## gaseous WHF⁻, quartet, anion of: fluorohydridotungsten
ωB97M-V//ωB97X-D3(BJ) results
remark: a ground state's spin is unsure
relative electronic energy of the sextet (quartet = 0): 0.23 eV